Within r2SCAN+rVV10, Al/Nb-codoped HfO2 in the antipolar Pbca phase, 12.5 cation% Al and 12.5 cation% Nb (cell and ions relaxed to zero stress, single Hf24Al4Nb4O64 SQS cell) is found to have an Al effective coordination number of 5.2, a mean bond length at Al sites of 1.946 Å, a Hf effective coordination number of 6.8, a mean bond length at Hf sites of 2.125 Å, a Nb effective coordination number of 6.6 and a mean bond length at Nb sites of 2.043 Å.
Y-substituted wurtzite AlN (16.7% cation-site substitution) ((0001) film, -1% epitaxial strain, one Al40Y8N48 SQS supercell) was studied in r2SCAN+rVV10, where its Al effective coordination number equals 4.0, its mean bond length at Al sites equals 1.899 Å, its Y effective coordination number equals 4.0, its mean bond length at Y sites equals 2.198 Å, its N effective coordination number equals 3.7 and its mean bond length at N sites equals 1.915 Å.
Within r2SCAN+rVV10, rock salt-type AlN:Ca,Hf (4.17% Ca, 4.17% Hf, relative to all cations) (cell and ions relaxed to zero stress, single Al44Ca2Hf2N48 SQS cell) is found to have an Al effective coordination number of 5.9, a mean bond length at Al sites of 2.034 Å, a Hf effective coordination number of 6.0, a mean bond length at Hf sites of 2.134 Å, a Ca effective coordination number of 6.0 and a mean bond length at Ca sites of 2.227 Å.
layered hexagonal AlN alloyed with Zn and Mo (6.25% and 2.08% of the cation sublattice, respectively), flat layers imposed (cell and ions relaxed to zero stress, single Al44Zn3MoN48 SQS cell) was studied in r2SCAN+rVV10, where its Al effective coordination number equals 4.6, its mean bond length at Al sites equals 1.943 Å, its Zn effective coordination number equals 4.6, its mean bond length at Zn sites equals 2.053 Å, its Mo effective coordination number equals 4.5 and its mean bond length at Mo sites equals 1.925 Å.
Within r2SCAN+rVV10, Ca-doped rocksalt Al0.67Sc0.33N with 6.25% cation substitution and charge-compensating vacancies on 2.08% of the nitrogen sites (cell and ions relaxed to zero stress, single Al29Sc16Ca3N47 SQS cell) is found to have an Al effective coordination number of 5.5, a mean bond length at Al sites of 2.065 Å, a Sc effective coordination number of 5.7, a mean bond length at Sc sites of 2.173 Å, a Ca effective coordination number of 5.5 and a mean bond length at Ca sites of 2.283 Å.
Al-doped tetragonal (P42/nmc) Hf0.5Zr0.5O2 with Al on 6.25% of cation sites and compensating vacancies on 1.56% of O sites (Hf15Zr15Al2O63 SQS supercell, one configuration, matched to the polar phase's (111) plane at +1% biaxial strain, own lowest-energy orientation) was studied in r2SCAN+rVV10 (remark: the tetragonal cell is distorted, and is tetragonal only on average), where its Al effective coordination number equals 4.2, its mean bond length at Al sites equals 1.846 Å, its Hf effective coordination number equals 6.1, its mean bond length at Hf sites equals 2.107 Å, its Zr effective coordination number equals 6.6 and its mean bond length at Zr sites equals 2.151 Å.
Yb-substituted wurtzite AlN (4.17% cation-site substitution) (cell and ions relaxed to zero stress, single Al46Yb2N48 SQS cell) was studied in r2SCAN+rVV10, where its Al effective coordination number equals 4.0, its mean bond length at Al sites equals 1.894 Å, its Yb effective coordination number equals 4.0, its mean bond length at Yb sites equals 2.143 Å, its N effective coordination number equals 3.9 and its mean bond length at N sites equals 1.897 Å.
Within r2SCAN+rVV10, La-substituted wurtzite Al0.67Sc0.33N (16.7% cation-site substitution) (cell and ions relaxed to zero stress, single Al24Sc16La8N48 SQS cell) is found to have an Al effective coordination number of 3.9, a mean bond length at Al sites of 1.922 Å, a Sc effective coordination number of 4.1, a mean bond length at Sc sites of 2.112 Å, a La effective coordination number of 4.2 and a mean bond length at La sites of 2.377 Å.
Within r2SCAN+rVV10, polar orthorhombic (Pca21) ZrO2 with Al on 6.25% of the cation sites and compensating vacancies on 1.56% of the O sites ((111) film at +2% biaxial strain, one quasi-random Zr30Al2O63 cell) (remark: the polar phase is strongly distorted) is found to have an Al effective coordination number of 5.1, a mean bond length at Al sites of 1.914 Å, a Zr effective coordination number of 6.4, a mean bond length at Zr sites of 2.139 Å, an O effective coordination number of 3.2 and a mean bond length at O sites of 2.122 Å.
La-substituted wurtzite AlN (33.3% cation-site substitution) ((0001) film, -2% epitaxial strain, one Al32La16N48 SQS supercell) was studied in r2SCAN+rVV10, where its Al effective coordination number equals 3.9, its mean bond length at Al sites equals 1.917 Å, its La effective coordination number equals 4.0, its mean bond length at La sites equals 2.362 Å, its N effective coordination number equals 3.0 and its mean bond length at N sites equals 1.941 Å.
Al-doped m-ZrO2 (P21/c), 12.5 cat% Al, with 3.12% compensating O vacancies (cell and ions relaxed to zero stress, single Zr28Al4O62 SQS cell) was studied in r2SCAN+rVV10, where its Al effective coordination number equals 5.3, its mean bond length at Al sites equals 1.916 Å, its Zr effective coordination number equals 6.5, its mean bond length at Zr sites equals 2.128 Å, its O effective coordination number equals 3.2 and its mean bond length at O sites equals 2.096 Å.
Within r2SCAN+rVV10, AlN, layered hexagonal, buckling suppressed by constraint, B dopant on 8.33% of cation sites (Al44B4N48 SQS supercell, one configuration, coherent with wurtzite (0001) at -3% biaxial strain) is found to have an Al effective coordination number of 3.4, a mean bond length at Al sites of 1.780 Å, a B effective coordination number of 3.0, a mean bond length at B sites of 1.447 Å, a N effective coordination number of 3.0 and a mean bond length at N sites of 1.716 Å.
AlN, layered hexagonal, buckling suppressed by constraint, La dopant on 16.7% of cation sites (Al40La8N48 SQS supercell, one configuration, coherent with wurtzite (0001) at +2% biaxial strain) was studied in r2SCAN+rVV10, where its Al effective coordination number equals 3.6, its mean bond length at Al sites equals 1.876 Å, its La effective coordination number equals 4.3, its mean bond length at La sites equals 2.337 Å, its N effective coordination number equals 3.1 and its mean bond length at N sites equals 1.875 Å.
wurtzite Al0.67Sc0.33N alloyed with Mg and Hf at 8.33% and 8.33% of the cation sites, respectively (cell and ions relaxed to zero stress, single Al24Sc16Hf4Mg4N48 SQS cell) was studied in r2SCAN+rVV10, where its Al effective coordination number equals 3.9, its mean bond length at Al sites equals 1.909 Å, its Sc effective coordination number equals 4.0, its mean bond length at Sc sites equals 2.088 Å, its Hf effective coordination number equals 4.1 and its mean bond length at Hf sites equals 2.059 Å.
Within r2SCAN+rVV10, wurtzite AlN with Sr on 25% of the cation sites and Zr on 25% of the cation sites (stress-free, one quasi-random Al24Sr12Zr12N48 cell) is found to have an Al effective coordination number of 3.8, a mean bond length at Al sites of 1.915 Å, a Sr effective coordination number of 4.3, a mean bond length at Sr sites of 2.504 Å, a Zr effective coordination number of 3.8 and a mean bond length at Zr sites of 2.079 Å.
rock-salt Al0.67Sc0.33N doped with 8.33 at.% B (cation basis) (cell and ions relaxed to zero stress, single Al28Sc16B4N48 SQS cell) was studied in r2SCAN+rVV10, where its Al effective coordination number equals 5.4, its mean bond length at Al sites equals 2.045 Å, its Sc effective coordination number equals 5.6, its mean bond length at Sc sites equals 2.163 Å, its B effective coordination number equals 2.9 and its mean bond length at B sites equals 1.504 Å.
Y-substituted wurtzite Al0.75Sc0.25N (16.7% cation-site substitution) (cell and ions relaxed to zero stress, single Al28Sc12Y8N48 SQS cell) was studied in r2SCAN+rVV10, where its Al effective coordination number equals 3.9, its mean bond length at Al sites equals 1.917 Å, its Y effective coordination number equals 4.1, its mean bond length at Y sites equals 2.218 Å, its Sc effective coordination number equals 4.0 and its mean bond length at Sc sites equals 2.096 Å.
polar orthorhombic ZrO2 doped with 6.25% Al (cation-site basis) with both compensating (1.56%) and uncompensated (1.56%) vacancies on the O sites (cell and ions relaxed to zero stress, single Zr30Al2O62 SQS cell) was studied in r2SCAN+rVV10, where its Al effective coordination number equals 5.0, its mean bond length at Al sites equals 1.896 Å, its Zr effective coordination number equals 6.5, its mean bond length at Zr sites equals 2.139 Å, its O effective coordination number equals 3.3 and its mean bond length at O sites equals 2.119 Å.
Gd-substituted wurtzite AlN (33.3% cation-site substitution) ((0001) film, -3% epitaxial strain, one Al32Gd16N48 SQS supercell) was studied in r2SCAN+rVV10, where its Al effective coordination number equals 3.9, its mean bond length at Al sites equals 1.903 Å, its Gd effective coordination number equals 4.0, its mean bond length at Gd sites equals 2.241 Å, its N effective coordination number equals 3.3 and its mean bond length at N sites equals 1.944 Å.
Within r2SCAN+rVV10, Y-substituted wurtzite Al0.75Sc0.25N (16.7% cation-site substitution) ((0001) film, +3% epitaxial strain, one Al28Sc12Y8N48 SQS supercell) is found to have an Al effective coordination number of 3.9, a mean bond length at Al sites of 1.936 Å, an Y effective coordination number of 4.4, a mean bond length at Y sites of 2.255 Å, a Sc effective coordination number of 4.2 and a mean bond length at Sc sites of 2.129 Å.
Within r2SCAN+rVV10, wurtzite AlN alloyed with Mg and Zr at 16.7% and 16.7% of the cation sites, respectively ((0001) film, -1% epitaxial strain, one Al32Mg8Zr8N48 SQS supercell) is found to have an Al effective coordination number of 3.9, a mean bond length at Al sites of 1.896 Å, a Mg effective coordination number of 3.9, a mean bond length at Mg sites of 2.053 Å, a Zr effective coordination number of 3.9 and a mean bond length at Zr sites of 2.055 Å.
zinc blende Al0.67Sc0.33N with Si on 12.5% of the cation sites and compensating vacancies on 4.17% of the cation sites (stress-free, one quasi-random Al24Sc16Si6N48 cell) was studied in r2SCAN+rVV10, where its Al effective coordination number equals 3.9, its mean bond length at Al sites equals 1.900 Å, its Sc effective coordination number equals 3.9, its mean bond length at Sc sites equals 2.072 Å, its Si effective coordination number equals 3.9 and its mean bond length at Si sites equals 1.772 Å.
Within r2SCAN+rVV10, wurtzite AlN alloyed with Mg and Ta at 25% and 12.5% of the cation sites, respectively ((0001) film, +2% epitaxial strain, one Al30Mg12Ta6N48 SQS supercell) is found to have an Al effective coordination number of 3.8, a mean bond length at Al sites of 1.911 Å, a Ta effective coordination number of 3.9, a mean bond length at Ta sites of 1.958 Å, a Mg effective coordination number of 3.9 and a mean bond length at Mg sites of 2.061 Å.
Within r2SCAN+rVV10, B-substituted wurtzite Al0.67Sc0.33N (8.33% cation-site substitution) ((0001) film, +1% epitaxial strain, one Al28Sc16B4N48 SQS supercell) is found to have an Al effective coordination number of 4.0, a mean bond length at Al sites of 1.909 Å, a Sc effective coordination number of 4.1, a mean bond length at Sc sites of 2.099 Å, a B effective coordination number of 2.9 and a mean bond length at B sites of 1.512 Å.
Within r2SCAN+rVV10, wurtzite AlN alloyed with Li and Ta at 8.33% and 8.33% of the cation sites, respectively (cell and ions relaxed to zero stress, single Al40Li4Ta4N48 SQS cell) is found to have an Al effective coordination number of 3.8, a mean bond length at Al sites of 1.885 Å, a Li effective coordination number of 3.8, a mean bond length at Li sites of 2.038 Å, a Ta effective coordination number of 4.1 and a mean bond length at Ta sites of 1.955 Å.
oxygen-deficient Al-doped rutile TiO2 (2 Ti-site Al and 1 O vacancy in 12 f.u.) (most stable of the arrangements considered, mechanically free, symmetry Pm) was studied in r2SCAN+rVV10 (remark: not checked against measurements), where its effective coordination number (ECoN) of Al equals 4.9, its Δr_max(Al) from the ideal site equals 0.24 Å and its Δr_max(O) from the ideal site equals 0.30 Å.
Within r2SCAN+rVV10, layered hexagonal (held flat) Al0.83Sc0.17N with In on 4.17% of the cation sites (stress-free, one quasi-random Al38Sc8In2N48 cell) is found to have an Al effective coordination number of 4.5, a mean bond length at Al sites of 1.965 Å, an In effective coordination number of 4.9, a mean bond length at In sites of 2.127 Å, a Sc effective coordination number of 4.9 and a mean bond length at Sc sites of 2.094 Å.
La-substituted wurtzite AlN (4.17% cation-site substitution) (cell and ions relaxed to zero stress, single Al46La2N48 SQS cell) was studied in r2SCAN+rVV10, where its Al effective coordination number equals 4.0, its mean bond length at Al sites equals 1.897 Å, its La effective coordination number equals 4.0, its mean bond length at La sites equals 2.299 Å, its N effective coordination number equals 3.9 and its mean bond length at N sites equals 1.898 Å.
Within r2SCAN+rVV10, cubic zinc-blende AlN with 4.17% of the cations substituted by Ca and 2.08% by Ta (cell and ions relaxed to zero stress, single Al45Ca2TaN48 SQS cell) is found to have an Al effective coordination number of 4.0, a mean bond length at Al sites of 1.895 Å, a Ta effective coordination number of 4.0, a mean bond length at Ta sites of 1.940 Å, a Ca effective coordination number of 4.0 and a mean bond length at Ca sites of 2.208 Å.
Within r2SCAN+rVV10, wurtzite AlN with B on 2.08% of the cation sites (stress-free, one quasi-random Al47BN48 cell) is found to have an Al effective coordination number of 4.0, a mean bond length at Al sites of 1.887 Å, a B effective coordination number of 4.0, a mean bond length at B sites of 1.670 Å, a N effective coordination number of 4.0 and a mean bond length at N sites of 1.879 Å.
rock salt-type AlN:Ca,Ti (25% Ca, 25% Ti, relative to all cations) (cell and ions relaxed to zero stress, single Al24Ca12Ti12N48 SQS cell) was studied in r2SCAN+rVV10, where its Al effective coordination number equals 5.0, its mean bond length at Al sites equals 2.038 Å, its Ti effective coordination number equals 5.1, its mean bond length at Ti sites equals 2.052 Å, its Ca effective coordination number equals 5.8 and its mean bond length at Ca sites equals 2.329 Å.
Within r2SCAN+rVV10, Al:HfO2 in the non-polar Pbcn phase, with Al on 18.8% of cation sites and compensating V_O on 4.69% of O sites (cell and ions relaxed to zero stress, single Hf26Al6O61 SQS cell) is found to have an Al effective coordination number of 4.8, a mean bond length at Al sites of 1.862 Å, a Hf effective coordination number of 5.7, a mean bond length at Hf sites of 2.072 Å, an O effective coordination number of 2.8 and a mean bond length at O sites of 2.022 Å.